1. F-terminated α-Al2O3(0001) (15.3 F/nm²), ligand transfer F* + SiH2Cl2 → Cl* + SiH2FCl, which hands Cl to a top Al atom (originally bonded to 3 O and 3 F), 1.37 nm² cell: r2SCAN+rVV10 (remark: not checked against measurements; a surface atom is also pulled from its site) reaction energy to the adsorbed products, referenced to the separated reactants, excluding desorption 1.82 eV
2. ferroelectric orthorhombic hafnium oxide, Ti–O defect pair (Ti_Hf–O_i), charge -1, spin 1/2, about C1 symmetry, nucleus: O with 2 Hf at 2.02 to 2.10 Å and 1 Ti at 2.14 Å, 4.0 Å from the atom with the most spin: r2SCAN on HSE06 geometries (remark: this charge is never the stable one; the electron may be partly the host's own) ¹⁷O quadrupole coupling constant 2.30 MHz, Voronoi spin population of the atom 0.042 electrons
3. gas-phase proton-transfer reaction TiI4 + CH3SH → Ti(CH3S)I3 + HI: transition-state theory with Eckart tunneling on ωB97M-V//ωB97X-D3(BJ) (remark: this method missed its lab check on rates) log10(k∞/cm³ molecule⁻¹ s⁻¹) at 100 °C -24.8, log10(k∞/cm³ molecule⁻¹ s⁻¹) at 200 °C -22.4, log10(k∞/cm³ molecule⁻¹ s⁻¹) at 300 °C -20.8, log10(k∞/cm³ molecule⁻¹ s⁻¹) at 400 °C -19.7
4. Al2O3 on (0001)-oriented GaN, added O atom (bonded to 3 Ga at 1.91 Å; 1.2 Å into the GaN from the interface at the N face (000-1) of GaN) at an N dangling bond (backed by three Ga) with O in place of the N (charge 0; 1.2 Å into the GaN from the interface at the N face (000-1) of GaN) in a stack: PBEsol ΔSCF on HSE06 geometries (remark: atoms' shifts narrowly missed their lab check; one small model of the interface; the glass has partly ordered; includes this model's interface dipole) EB − ⟨EB⟩ for O 1s (average taken inside the amorphous Al2O3 without the defect) -0.29 eV, initial-state part of ΔEB(O 1s) w.r.t. the mean EB of interior sites in amorphous Al2O3 with the defect absent 0.86 eV, ΔBE(O 1s), final-state component, w.r.t. avg. BE inside defect-free a-Al2O3 -1.15 eV
5. wurtzite ZnO(10-10) bearing 11.9 F per nm² after fluorination, surface Zn atom (bonded to 2 F and O, and to Cl of the adsorbate; 1.3 Å below the adsorbate-free surface's top heavy atom) beside reacted HCl (split into Cl (on Zn) and H (on O)), coverage 0.75 per nm²: r2SCAN on r2SCAN+rVV10 geometries (remark: the surface is metastable, as it has a lower form; other products may be lower) Bader charge on Zn in the ground state 1.35 e, Bader charge on Zn in the core-hole state, including the charge of the hole 1.93 e
6. Cl adsorbed on clean GaAs(110), coverage 17.7 nm⁻², 1.35 nm² cell: RPBE//r2SCAN+rVV10 (remark: a rebuilt layer, which a real surface needn't reach; r2SCAN+rVV10 missed its lab check on level shifts) E_vac(modified) − E_vac(unmodified), each relative to the potential deep in the slab 1.69 eV
7. a single Pt adatom at a close-packed step of Ta(110): PBEsol (remark: the same calculation in r2SCAN+rVV10 missed its lab check on metal adatoms) step-foot adsorption energy, E_ads = E(slab+atom) − E(slab) − E(atom) -8.124 eV
8. the reaction SiCl3OH* → SiCl2OH* + Cl* on Mo/Si-terminated tetragonal MoSi2(110): harmonic transition-state theory on rev-vdW-DF2 (remark: this method missed its lab check on barriers) log10 k_fwd (s⁻¹) at 200 °C 12.1, log10 k_fwd (s⁻¹) at 300 °C 12.2, log10 k_fwd (s⁻¹) at 400 °C 12.2, log10(k_rev/s⁻¹) at 300 °C, per site at unit coverages 8.2, base-10 logarithm of the reactive sticking coefficient at 300 °C 0.0
9. alpha-quartz silica, C–F defect pair (C_O–F_O), net spin 1 μB at charge +2 and 0 μB at charge +1, in a metastable form at charge +1: DD-r2SCAN (remark: one charge is never the lowest (negative U); a lower electronic state was found; the pair isn't bound at some charges; one vibration describes it poorly; such barriers missed their lab check, and real ones can be far lower) electron capture barrier from Marcus theory (initial charge state +2) 1.46 eV
10. θ-TaN(0001) with a full layer of NH in the next N sites and adsorbed MoCl5, coverage 1.12 per nm², intact: vdW-DF2 (remark: not checked against measurements; an idealized termination) adsorption energy (negative if bound) -1.69 eV
11. amorphous In-Ga-O with In:Ga = 1:5, 108 O atoms, defect-free, quenched sample 3: r2SCAN (remark: such values missed their lab check; a learned potential made the glass) overall mean magnitude of the ¹⁷O NMR quadrupolar coupling C_Q 5.19 MHz, ⟨abs(C_Q)⟩ of ¹⁷O over the 3 sites with 2 metal–O bonds each 5.62 MHz, ⟨abs(C_Q)⟩ of ¹⁷O over the 97 sites with 3 metal–O bonds each 5.35 MHz, ⟨abs(C_Q)⟩ of ¹⁷O over the 8 sites with 4 metal–O bonds each 3.03 MHz
12. CoCl2(10-14), ligand transfer Cl* + CF3COOH → CF3COO* + HCl, which hands CF3COO to a top Co atom (originally bonded to 5 Cl), 1.49 nm² cell: transition-state theory on ωB97M-V//r2SCAN+rVV10 (remark: r2SCAN+rVV10 missed its lab check on barriers; a lower path may exist; the products lie above the transition state) log10 of the reaction rate per free site (s⁻¹) from the gas at 1 Torr and 150 °C -0.7, log10 of the reaction rate per free site (s⁻¹) from the gas at 1 Torr and 250 °C -0.6, log10 of the reaction rate per free site (s⁻¹) from the gas at 1 Torr and 350 °C -0.5, log10(k/s⁻¹) from the adsorbed state at 150 °C 2.7, log10(k/s⁻¹) from the adsorbed state at 250 °C 4.5, log10(k/s⁻¹) from the adsorbed state at 350 °C 5.8
13. In-Ga-Zn oxide (amorphous, 1:1:2 metal atomic ratio), Ga atom (neighbours O at 1.82, 1.88 and 1.91 Å; nearest metal Zn at 2.89 Å; 4.85 Å from the defect) with the most spin in its sphere at an O vacancy (charge +1; the missing O was bonded to 2 Ga and 1 Zn; nearest metals Ga at 1.9 Å, Zn at 2.3 Å, Ga at 2.4 Å, Zn at 3.1 Å and Ga at 3.5 Å): HSE06 on r2SCAN geometries (remark: not checked against measurements; a learned potential made the glass; this method's Ga and In couplings were 30 to 70% too small in two measured radicals; the isotropic part lacks core polarization; this form is never the stable one in HSE06) A_iso(⁶⁹Ga) 2037 MHz, ⁶⁹Ga hyperfine tensor eigenvalue closest to zero 1971 MHz, intermediate-magnitude ⁶⁹Ga A-tensor principal component 1973 MHz, gallium-69 principal hyperfine parameter A of largest magnitude 2166 MHz
14. w-Al0.67Sc0.33N(0001) capacitor (Mo(110) electrodes, shorted, V = 0), 8 cation planes thick, ordered alloy with zigzag chains of the rarer cation, bcc Mo strained to fit the film, abrupt single-domain model, with Ru in place of the metal of the electrode's first plane at its top interface, polarized toward the top interface: PBEsol on r2SCAN+rVV10 geometries (remark: the same calculation in HSE06 missed its lab check; an electrode reconstructed) electron injection barrier at the electrode from which the polarization points away 0.82 eV, Φn (P pointing toward the interface) 1.08 eV, hole Schottky barrier height with polarization pointing away from the interface 2.03 eV, Φp (P pointing toward the interface) 1.78 eV
15. Al7BN8 (Cm), Sr incorporated on the B sublattice, an ordered alloy: r2SCAN with HSE06 band edges (remark: a further charge may be stable; this method missed its lab check) most positive thermodynamically stable charge state 0.00 e, q_min (lowest stable charge state) -1 e
16. bare Pt(111) slab, C atom (bonded to H and 2 C, and to Pt of the surface; one of 5 alike) of intact adsorbed aniline, coverage 0.94 per nm²: r2SCAN on r2SCAN+rVV10 geometries Bader charge on C in the ground state -0.01 e, Bader charge on C in the core-hole state, including the charge of the hole -1.07 e, ΔN_Bader of the adsorbate (core-hole state minus ground state, overestimates charge transfer) 0.88, range of initial-state C 1s core-level shifts among like atoms (max − min) 0.17 eV
17. c-boron nitride, Bi incorporated on the B sublattice: G₀W₀@r2SCAN + r2SCAN relaxation energies (remark: spin-orbit coupling matters here, and is left out; not converged with the cell's size; an unsure finite-size correction; the host's gap may be too narrow; not checked against measurements) (2+/+) defect level above the top of the valence band 3.00 eV
18. In-Ga-Zn oxide (amorphous, 2:1:1 metal atomic ratio), O atom (neighbours Ga at 1.83 Å (which has 3 O), Zn at 1.99 Å (4 O), In at 2.18 Å (6 O); 3.35 Å from the defect) at an O vacancy with one H 3.2 Å away (charge 0; as H on metal; the missing O was bonded to 2 Ga and 1 Zn; the metals nearest to the vacant site are Ga at 1.8 Å, In at 1.9 Å, Zn at 1.9 Å, Ga at 3.2 Å and Ga at 3.3 Å): LAK on r2SCAN geometries (remark: not checked against measurements; a learned potential made the glass; this form is never the stable one in HSE06) Fermi contact coupling A_iso of ¹⁷O -43.5 MHz, principal ¹⁷O hyperfine coupling constant of smallest magnitude -31.0 MHz, ¹⁷O hyperfine tensor eigenvalue of second-largest magnitude -31.5 MHz, ¹⁷O hyperfine coupling Azz (largest-magnitude principal value) -67.9 MHz
19. SiH3Cl* → SiH3* + Cl* on the Si-terminated MnP-type RhSi(011) surface (b < a < c setting) with 12.6 Si nm⁻² preadsorbed, 1.58 nm² cell: RPBE//rev-vdW-DF2 (remark: the search may have missed a lower arrangement of the layer) apparent activation energy relative to the gas-phase reactant 0.89 eV
20. an O vacancy in amorphous Ga-Zn oxide (Ga:Zn = 2:1), 168-atom sample no. 7: HISS + transition-state theory with r2SCAN prefactors (remark: a learned potential made the glass; not checked against measurements; corrected for the glass's own relaxation) log10 of the defect diffusion coefficient in cm²/s for charge state +2 at 100 °C -29.4, log10 of the defect diffusion coefficient in cm²/s for charge state +2 at 200 °C -23.5, log10 of the defect diffusion coefficient in cm²/s for charge state +2 at 300 °C -19.7, log10 of the defect diffusion coefficient in cm²/s for charge state +2 at 400 °C -17.0
21. titanium diboride (P6/mmm), bound C–vacancy pair, with the vacancy on the B site,, C next to 3 B, including the vacancy's formation, C taken from diamond, removed B referred to the pure element: PBEsol on rescaled r2SCAN geometries (remark: not checked against measurements) solution energy without ZPE correction 1.36 eV
22. 3-atom Mn cluster on TiN(111) capped by 1 ML F occupying the N sites of the following layer, unreacted with the surface: RPBE (remark: the same calculation in r2SCAN+rVV10 missed its lab check; rests on an intact structure that is metastable against reacting with the surface; its magnetic state differs between methods; an idealized termination) energy change on going from the flat-lying to the heaped or upright form -0.29 eV
23. otherwise H-terminated Si(001)-(2×1) with rebonded SB steps, reaction SiH2CH3* + H* → SiH2* + CH4(g) (elimination from an adsorbed fragment; the group's CH3 leaves with the other site's H) at two neighbouring rebonded atoms at a step's foot (Si-SiH2CH3 and Si-H), 4.73 nm² cell: r2SCAN+rVV10 zero-point correction to the activation barrier, from the start of the path -0.05 eV
24. the gas-phase addition CrO2Cl2 + SiH2Cl2 → CrO(SiH2ClO)Cl3: PW6B95-D3(BJ)//ωB97X-D3(BJ) (remark: not checked against measurements; part of the path wasn't followed, so the barrier may be higher) singlet TS enthalpy relative to isolated reactants (T = 298 K) 106.3 kJ/mol
25. 3C-SiC (F-43m) with Zn on 6.25% of the C sites (3.0×10²¹ cm⁻³), periodic array of neutral dopants, at the undoped r2SCAN lattice, no spin-orbit coupling: r2SCAN (remark: not checked against measurements; the valence band edge is ill-defined) calculated average majority-spin Zn p-level energy in the gap above the valence-band edge 1.09 eV, calculated bottom of the majority-spin zinc p level in the gap above the valence band edge 0.72 eV, calculated top of the majority-spin Zn p impurity band in the band gap, measured from the valence band maximum 1.54 eV, in-gap Zn p-level filling (majority spin) 100 %, fraction of the majority-spin Zn p in-gap state localized on Zn 29 %
26. near-interface V_Ge in a SiO2/Si0.75Ge0.25(110) stack (Si0.75Ge0.25 strained to the Si lattice), 2.6 Å into the Si0.75Ge0.25 from interface 2, at a site bonded to 4 Si, Fermi level at the VBM of Si0.75Ge0.25, against Ge: HISS (remark: one site in one model; includes a wider rearrangement of the stack; the defect moves or rebonds away from this site; not converged with the cell's size; not checked against measurements) formation energy of the 0 charge state 3.93 eV
27. β-PbF2(111), reaction Pb* + 2 F* + 2 SiCl4(g) → Pb vacancy + PbCl2(g) + 2 SiFCl3(g) at a top Pb atom (originally bonded to 7 F), 1.35 nm² cell: r2SCAN+rVV10 (remark: this method missed its lab check on which materials etch; may include a rearrangement of the surface; the vacancy's form may be peculiar to r2SCAN+rVV10) energy of the overall reaction per atom removed 0.93 eV
28. reaction of adsorbed Si3H8 with adsorbed fluorine to form adsorbed SiH3SiH2SiH2 and adsorbed HF on Si/Ti-terminated C54-TiSi2(131), with cell axes ordered a < b < c: harmonic transition-state theory on optB88-vdW//rev-vdW-DF2 (remark: the same calculation in rev-vdW-DF2 missed its lab check on barriers; only an estimate, as no saddle converged; further bonds break past the saddle) log10 of the forward rate constant in site⁻¹ s⁻¹ at 200 °C and unit coverages -7.8, log10 of the forward rate constant in site⁻¹ s⁻¹ at 300 °C and unit coverages -4.0, log10 of the forward rate constant in site⁻¹ s⁻¹ at 400 °C and unit coverages -1.3
29. hafnium carbide (Fm-3m), vacancy-mediated migration of Au, on Hf's site, paired with a vacancy of Hf: PBEsol on r2SCAN geometries (remark: not checked against measurements; an upper bound; a lower path may be missing; activation energies built on it missed their lab check) 3D migration barrier 5.14 eV, E_saddle,max (solute hops) − E_min (solute–vacancy pair) 4.91 eV
30. gas-phase abstraction Cu(hfac)(vtms) + CH3 → Cu(Si(CH2)(CH3)2(CHCH2))(hfac) + CH4, hfac: hexafluoroacetylacetonate, vtms: vinyltrimethylsilane, SiC5H12: ωB97M-V//ωB97X-D3(BJ) quantum tunnelling correction factor at 100 °C from the Eckart model for the highest transition state 14, quantum tunnelling correction factor at 200 °C from the Eckart model for the highest transition state 4.7, quantum tunnelling correction factor at 300 °C from the Eckart model for the highest transition state 2.8, quantum tunnelling correction factor at 400 °C from the Eckart model for the highest transition state 2.1
31. decomposition of surface-bound CH2CHCH(CH2)O to surface-bound CH2CCH(CH2)O and hydrogen adatom on Rh(100): optB88-vdW//rev-vdW-DF2 (remark: the same calculation in rev-vdW-DF2 missed its lab check) ETS − EIS, with the adsorbed reactant as initial state 0.91 eV
32. antiparallel, AbC CbA-stacked bilayer with MgCl2 over HfS2, sites lettered from the bottom, anions in capitals, strained to a common lattice: LDA (remark: not checked against measurements) total energy relative to the AbC AcB stacking 45.83 meV per unit cell, van der Waals gap (distance between facing atomic planes) 3.514 Å, electrostatic potential step Δφ across the slab (vacuum above minus below) 117.4 mV